DFT results

## CsLa2Te5Y2 (No. 166)
r2SCAN+rVV10 results
bulk modulus: 46 GPa

## Ba3Ag4 (R-3)
r2SCAN+rVV10 results
bulk modulus: 29 GPa

## Mn2Cr5SbO12 (P-1)
r2SCAN+U results
bulk modulus: 195 GPa

## N2O3Zr3 (No. 36)
r²SCAN results
bulk modulus: 193 GPa

## rubidium niobate (No. 221)
r²SCAN results
bulk modulus: 191 GPa

## full-Heusler HfRu2Sn
r²SCAN results
bulk modulus: 218 GPa

## Bi6Mg26O43Th4 (No. 2)
r2SCAN+U results
bulk modulus: 110 GPa

## BaBiNa (No. 189)
r²SCAN results
bulk modulus: 26 GPa

## NiHg3 (P-3m1)
r²SCAN results
bulk modulus: 59 GPa

## Ac2O4SiTe (No. 57)
r2SCAN+rVV10 results
bulk modulus: 105 GPa

## MnUO4 (Cmmm)
r²SCAN results
bulk modulus: 139 GPa

## silicon diselenide (No. 33)
r²SCAN results
bulk modulus: 24 GPa

## B4MoRh (No. 51)
r²SCAN results
bulk modulus: 288 GPa

## S4ScSiTl (No. 4)
r²SCAN results
bulk modulus: 31 GPa

## CaN9 (P-1)
r²SCAN results
bulk modulus: 21 GPa

## ILu4Ni3PSi2 (No. 187)
r²SCAN results
bulk modulus: 84 GPa

## ILu4Ni3Si3 (No. 194)
r²SCAN results
bulk modulus: 82 GPa

## K2Ba2Te3 (I213)
r2SCAN+rVV10 results
bulk modulus: 25 GPa

## AsBaCu (No. 194)
r2SCAN+rVV10 results
bulk modulus: 60 GPa

## As4GaK4LiMg2 (No. 121)
r2SCAN+rVV10 results
bulk modulus: 30 GPa

## Bi3SeTe2 (No. 164)
r2SCAN+D4 results
bulk modulus: 30 GPa

## SrZnGe (P63/mmc)
r²SCAN results
bulk modulus: 51 GPa

## Li7CuGa8S16 (P-4)
r2SCAN+rVV10 results
bulk modulus: 55 GPa

## Al7N8Y (No. 26)
r²SCAN results
bulk modulus: 191 GPa